* Pd$_6$In$_5$Sn (space group No. 65): r2SCAN average Pd Bader charge -0.59 e, average In Bader charge 0.61 e, average Sn Bader charge 0.51 e
* AuTeSe (space group No. 156): r2SCAN+rVV10 average Au Bader charge -0.11 e, average Te Bader charge 0.36 e, average Se Bader charge -0.26 e
* Ca$_3$Ni$_6$PtC$_2$ (space group No. 166): r2SCAN average Ca Bader charge 1.30 e, average Ni Bader charge -0.09 e, average Pt Bader charge -1.39 e, average C Bader charge -1.00 e
* ordered Hg$_{0.5}$Zn$_{0.5}$Te (space group No. 31): r2SCAN+rVV10 average Hg Bader charge 0.17 e, average Zn Bader charge 0.60 e, average Te Bader charge -0.38 e
* FePd$_5$Au$_2$ (space group No. 139): r2SCAN average Fe Bader charge 0.90 e, average Pd Bader charge -0.06 e, average Au Bader charge -0.30 e
* Fr$_2$PuSe$_3$ (space group No. 12): r2SCAN+rVV10 average Fr Bader charge 0.78 e, average Pu Bader charge 1.85 e, average Se Bader charge -1.13 e
* RbVBr3 (space group P-3c1): r2SCAN+U+rVV10 average Rb Bader charge 0.88 e, average V Bader charge 1.33 e, average Br Bader charge -0.73 e
* TlH$_2$I$_4$ (space group No. 1): r2SCAN+rVV10 average Tl Bader charge 0.69 e, average H Bader charge -0.03 e, average I Bader charge -0.16 e